[r2SCAN+rVV10] bare hexagonal La2O3(0001), ligand transfer O* + Hacac → O-H* + acac*, which hands acac to a top La atom (originally bonded to 6 O), 1.20 nm² cell: Bader atomic charge of the reacting lanthanum atom in the transition-state structure = 2.11 e, Bader atomic charge of the reacting hydrogen atom in the transition-state structure = 0.66 e